Simulation summary

compound; space group; method; remark; result
HfSSe; P-3m1; LDA; -; volume 22.0 Å³/atom
Pd2Cu3; C2/m; MACE-MPA-0 (machine-learned potential); without LO-TO splitting; highest zone-center phonon 202 cm-1
In3B4P4As3; R3m; r2SCAN; -; volume 18.0 Å³/atom
scandium lead hafnium oxide Sc2PbHfO6; R3; PBEsol; -; "elastic constant C33 200.0 GPa; elastic constant C44 57.68 GPa; Poisson's ratio (Hill average) 0.318; longitudinal speed of sound in a polycrystal 5.640 km/s; transverse speed of sound in a polycrystal 2.911 km/s; elastic Debye temperature 414.4 K"
V4Mo; R-3m; PBEsol; without LO-TO splitting; highest zone-center phonon 267 cm-1
Pb2Cd2S3Se; R-3m; PET-OMAD-S (machine-learned potential); -; bulk modulus 63 GPa
gallium aluminum antimonide GaAlSb2; R3m; PET-OMat-S (machine-learned potential); -; formation energy -0.14 eV/atom
Rb2ICl; Amm2; PBEsol; -; "mean electronic relative permittivity 2.673; long-wavelength refractive index (mean over directions) 1.635"
strontium zinc oxide Sr2ZnO3; Immm; SevenNet-0 (machine-learned potential); -; formation energy -2.18 eV/atom
Ba4La2AlInO2; I4/mmm; MACE-MPA-0 (machine-learned potential); -; "elastic constant C44 28.86 GPa; Poisson's ratio (Hill average) 0.282; longitudinal speed of sound in a polycrystal 3.426 km/s; transverse speed of sound in a polycrystal 1.888 km/s; elastic Debye temperature 200.9 K"
BiSeO; I4/mmm; r2SCAN; -; volume 20.7 Å³/atom
magnesium cadmium mercury sulfide MgCdHg2S4; Cm; SevenNet-l3i5 (machine-learned potential); -; volume 25.9 Å³/atom